DFT results

With ωB97M-V//r2SCAN+rVV10 with a CCSD(T) cluster correction, we obtain for the reaction O-GaEt2* + H2O + H2O → O-GaEt(OH)* + C2H6 + H2O (co-reactant's ligand exchange; following O-H* + GaEt3 → O-GaEt2* + C2H6; the grafted Ga is bonded to one O and one OH of the surface) on OH-terminated α-cristobalite SiO₂(101), 4.9 single SiOH/nm² (1.63 nm² slab cell) (remark: r2SCAN+rVV10 missed its lab check on barriers) an activation barrier from the adsorbed state of 1.32 eV, an apparent activation energy (TS relative to the separated reactants) of -0.08 eV and a reverse activation energy from the adsorbed products of 0.94 eV.
Calculations on a Ga atom (bonded to 4 O; 3.98 Å from the defect) at interstitial H (charge -1; as H on metal; nearest metals Ga at 1.7 Å, Zn at 1.8 Å, Zn at 2.6 Å, In at 3.0 Å and Ga at 3.1 Å) in InGaZnO₄ (amorphous, quench rate = 270 K/ps) with LAK on r2SCAN geometries (remark: such values missed their lab check; a learned potential made the glass; usually not the lowest form at this charge) yield a C_Q (e²qQ/h) of ⁷¹Ga of 34.7 MHz.
Calculations on the reaction SiMe3(NMe2) → SiMe3* + NMe2* (SiMe3(NMe2) = (dimethylamino)trimethylsilane) on fluorine-functionalized amorphous Al₂O₃ at a coverage of 7.2 F/nm² (A = 1.11 nm², P = 10 Pa) with transition-state theory on optB88-vdW//r2SCAN+rVV10 (remark: r2SCAN+rVV10 missed its lab check on sticking probabilities; one patch of a glass that a learned potential made; the slab has a lower form; with estimated vibrations) yield a log10 of the rate constant from the adsorbed state in s⁻¹ at 250 °C of -7.3.
Calculations on the aqueous cleavage of the Ge-H bond of GeH(GeH3)2-H (a cluster model of germanium) by water (helped by NH3) (3 extra explicit H2O, [etchant] = 1 M, direct route, no adduct) with LC-ωPBE-D3(BJ)/SMD//B3LYP-D4 (remark: this method missed its lab check; the change with temperature is unreliable; ωB97M-V's barriers for Ge and SiGe are far above those from measured etch rates) yield a decadic logarithm of the Eyring–Polanyi rate per bond in s⁻¹ at 80 °C with etchant at 1 mol dm⁻³ of -10.3.